Computed values

formula; system; theory; remark; binding energy against the free atom (positive if bound) [eV]
single Rh adatom on Si(100)-(2×1), with one OH and one H on each dimer, and every OH on the same side of the row; adsorbate–surface reactions permitted; rev-vdW-DF2; "the same calculation in r2SCAN+rVV10 missed its lab check; may include a change of the surface itself; an atom lies within the surface; it reacts with the surface, and a lower structure may well be missing"; 5.21
a single Sb adatom on monolayer WSe2; unreacted with the surface; rev-vdW-DF2; the same calculation in r2SCAN+rVV10 missed its lab check; 0.30
single Mo adatom on α-cristobalite SiO2(101) with 4.9 single silanols per nm²; without surface reaction; rev-vdW-DF2; "the same calculation in r2SCAN+rVV10 missed its lab check; rests on an intact structure that is metastable against reacting with the surface"; 0.34
a single Sb adatom on monolayer WS2; unreacted with the surface; HSE06+D3(BJ)//r2SCAN+rVV10; the same calculation in r2SCAN+rVV10 missed its lab check; 0.45